According to r2SCAN+U, O6Si2W (C2/c) (remark: without scattering by spins) has an a-axis lattice thermal conductivity κ_lat at 300 K (r2SCAN+U, phonon BTE) of 5.46 W/m-K, a κ_lat,b (300 K, BTE, r²SCAN+U) of 4.04 W/m-K, a κL along c at 300 K (r2SCAN+U, phonon BTE) of 7.79 W/m-K, a lattice thermal conductivity along the most conductive direction at 300 K (BTE, r2SCAN+U) of 7.79 W/m-K and a directionally averaged isotopically pure lattice thermal conductivity κ_lat at 300 K from the Boltzmann transport equation with r²SCAN+U of 5.68 W/m-K. According to r2SCAN+U, Ga4O9V2 (P-3c1) (remark: without scattering by spins) has an a-axis lattice thermal conductivity κ_lat at 300 K (r2SCAN+U, phonon BTE) of 4.78 W/m-K, a κ_lat,b (300 K, BTE, r²SCAN+U) of 4.78 W/m-K, a κL along c at 300 K (r2SCAN+U, phonon BTE) of 7.78 W/m-K, a lattice thermal conductivity along the most conductive direction at 300 K (BTE, r2SCAN+U) of 7.78 W/m-K and a directionally averaged isotopically pure lattice thermal conductivity κ_lat at 300 K from the Boltzmann transport equation with r²SCAN+U of 5.83 W/m-K. According to r2SCAN+U, O4WZr (I4_1/amd) (remark: without scattering by spins) has an a-axis lattice thermal conductivity κ_lat at 300 K (r2SCAN+U, phonon BTE) of 14.37 W/m-K, a κ_lat,b (300 K, BTE, r²SCAN+U) of 14.37 W/m-K, a κL along c at 300 K (r2SCAN+U, phonon BTE) of 14.70 W/m-K, a lattice thermal conductivity along the most conductive direction at 300 K (BTE, r2SCAN+U) of 14.70 W/m-K and a directionally averaged isotopically pure lattice thermal conductivity κ_lat at 300 K from the Boltzmann transport equation with r²SCAN+U of 14.55 W/m-K. At the r2SCAN+U level, Ni3O8Zn2 (C2/m) shows an a-axis lattice thermal conductivity κ_lat at 300 K (r2SCAN+U, phonon BTE) of 13.29 W/m-K, a κ_lat,b (300 K, BTE, r²SCAN+U) of 17.44 W/m-K, a κL along c at 300 K (r2SCAN+U, phonon BTE) of 22.23 W/m-K, a lattice thermal conductivity along the most conductive direction at 300 K (BTE, r2SCAN+U) of 22.23 W/m-K, a mean free path at which the normalized cumulative κph reaches 0.5 at 300 K in r²SCAN+U BTE calculations of 94.6 nm and a directionally averaged isotopically pure lattice thermal conductivity κ_lat at 300 K from the Boltzmann transport equation with r²SCAN+U of 17.85 W/m-K. According to r2SCAN+U, Hf3O16V4 (P-1) has an a-axis lattice thermal conductivity κ_lat at 300 K (r2SCAN+U, phonon BTE) of 2.68 W/m-K, a κ_lat,b (300 K, BTE, r²SCAN+U) of 2.63 W/m-K, a κL along c at 300 K (r2SCAN+U, phonon BTE) of 2.32 W/m-K, a lattice thermal conductivity along the most conductive direction at 300 K (BTE, r2SCAN+U) of 2.89 W/m-K, a mean free path at which the normalized cumulative κph reaches 0.5 at 300 K in r²SCAN+U BTE calculations of 21.3 nm and a directionally averaged isotopically pure lattice thermal conductivity κ_lat at 300 K from the Boltzmann transport equation with r²SCAN+U of 2.48 W/m-K. According to r2SCAN+U, CaO2V (R-3m) (remark: without scattering by spins) has an a-axis lattice thermal conductivity κ_lat at 300 K (r2SCAN+U, phonon BTE) of 33.08 W/m-K, a κ_lat,b (300 K, BTE, r²SCAN+U) of 33.08 W/m-K, a κL along c at 300 K (r2SCAN+U, phonon BTE) of 26.99 W/m-K, a lattice thermal conductivity along the most conductive direction at 300 K (BTE, r2SCAN+U) of 33.08 W/m-K and a directionally averaged isotopically pure lattice thermal conductivity κ_lat at 300 K from the Boltzmann transport equation with r²SCAN+U of 31.82 W/m-K. According to r2SCAN+U, MgMnF4 (P2/c) (remark: without scattering by spins) has an a-axis lattice thermal conductivity κ_lat at 300 K (r2SCAN+U, phonon BTE) of 5.76 W/m-K, a κ_lat,b (300 K, BTE, r²SCAN+U) of 5.75 W/m-K, a κL along c at 300 K (r2SCAN+U, phonon BTE) of 6.79 W/m-K, a lattice thermal conductivity along the most conductive direction at 300 K (BTE, r2SCAN+U) of 6.81 W/m-K and a directionally averaged isotopically pure lattice thermal conductivity κ_lat at 300 K from the Boltzmann transport equation with r²SCAN+U of 6.11 W/m-K. According to r2SCAN+U, Ni2O12S3 (R-3) (remark: without scattering by spins) has an a-axis lattice thermal conductivity κ_lat at 300 K (r2SCAN+U, phonon BTE) of 2.38 W/m-K, a κ_lat,b (300 K, BTE, r²SCAN+U) of 2.38 W/m-K, a κL along c at 300 K (r2SCAN+U, phonon BTE) of 2.08 W/m-K, a lattice thermal conductivity along the most conductive direction at 300 K (BTE, r2SCAN+U) of 2.38 W/m-K and a directionally averaged isotopically pure lattice thermal conductivity κ_lat at 300 K from the Boltzmann transport equation with r²SCAN+U of 2.29 W/m-K.